Task: estimate the rev-vdW-DF2 result for the reaction of adsorbed NH$_{3}$ with adsorbed F to give adsorbed NH$_{2}$ and adsorbed HF on Mo(321) pre-covered with 10.8 F atoms per nm² (surface cell area 1.11 nm²).
Answer: d(N–H) at the transition state for the bond being cleaved 1.67 angstrom, d(H–F) at the transition state for the incipient bond 0.99 angstrom, magnitude of the TS imaginary frequency with the slab atoms held fixed 83 cm^-1, transition-state net Bader charge of the adsorbate -0.48 e and zero-point vibrational energy correction to the forward reaction barrier -0.09 eV

Q: What does rev-vdW-DF2 give for the reaction N2H4* → NH2NH* + H* on Ru(0001) precovered with 2.9 CH2CHCH2 per nm² (1.02 nm² cell)?
A: The d(N–H) at the transition state for the bond being cleaved is 1.49 angstrom, the magnitude of the TS imaginary frequency with the slab atoms held fixed is 1187 cm^-1, the transition-state net Bader charge of the adsorbate is -0.21 e and the zero-point vibrational energy correction to the forward reaction barrier is -0.25 eV.